Calculated properties

Formula & Symmetry & Case & Functional & Remark & Room-temperature resistivity [uOhm cm] & expt. \\
\hline
delta-AuSn & P63/mmc & - & r2SCAN & - & 11.9 & resistivity = 11.1 μΩ cm (298 K) \\
TiZrSi & No. 139 & - & PBEsol & - & 31.1 & - \\
Sc$_6$Y$_2$C & No. 225 & - & r2SCAN & doubtful & 129.0 & - \\
Y3Pd2Cu & P4/mmm & - & r2SCAN & - & 19.0 & - \\
Sr2AgIn3 & Cm & - & PBEsol & - & 41.1 & - \\
NbIrCo2 & P4/mmm & - & r2SCAN & - & 10.7 & - \\
AlInTi$_2$C & No. 123 & - & PBEsol & - & 41.6 & - \\
Hf2InN & R-3m & - & r2SCAN & - & 23.8 & - \\
InSi$_2$ & No. 166 & - & PBEsol & - & 17.8 & - \\
AlZr$_2$Sb$_3$ & No. 115 & - & r2SCAN & - & 30.9 & - \\
IrPdMg2 & Fm-3m & - & PBEsol & - & 3.5 & - \\
Pt2Mo-type Ni$_2$V & - & - & PBEsol & - & 13.8 & - \\
AlCu$_2$Ca & No. 166 & - & PBEsol & - & 6.9 & - \\
PtCuSb & No. 216 & - & PBEsol & doubtful: differences from other cells or methods may come from unequal k-meshes, smearings or other settings & 37.1 & - \\
Zr$_2$NS & No. 194 & in the unit cell of Zr$_2$CS & r2SCAN & - & 33.0 & - \\
Nb$_2$VZrN$_4$ & No. 156 & in the unit cell of ZrTaNb$_2$N$_4$ & PBEsol & - & 36.7 & - \\